Computed values

1. β phase of the clean GaAs(001)-c(4×4) surface, neutral O atom on As's site, 1.28 nm² cell: HSE06-D3(BJ)//r²SCAN+rVV10 (remark: r2SCAN+rVV10 missed its lab check; includes a rearrangement of the surface; the dopant has lost some of that site's bonds) E_seg, L8 → L1 (negative if favorable) -0.01 eV, segregation energy from the eighth atomic layer to the second atomic layer (a fourfold site next to two anions) (negative if favourable) -0.79 eV, segregation energy from the eighth atomic layer to the second atomic layer (a threefold site next to one anion) (negative if favourable) -1.32 eV, ΔE_seg from layer 8 to layer 6 (negative values favour segregation) -0.08 eV
2. H-covered Si(111), neutral S atom on Si's site, 1.15 nm² cell: r²SCAN+rVV10 (remark: this method missed its lab check; the dopant has lost some of that site's bonds) E_seg, L8 → L1 (negative if favorable) -0.19 eV, segregation energy to the fourth atomic layer, referenced to the eighth layer (negative if favorable) -0.01 eV